First-principles data

## Cu2 Mg1 Si1 Te4 (Amm2, No. 38), fixed MgCu$_{2}$GeTe$_{4}$ cell
DFT-r2SCAN results
density of states within about 0.2 eV of the Fermi energy: 0.254 states/eV per atom

## La4 P2 Sb1 Te1 (P2/m, No. 10), fixed La$_{4}$SbP$_{2}$Se cell
optB88-vdW results
density of states within about 0.2 eV of the Fermi energy: 0.334 states/eV per atom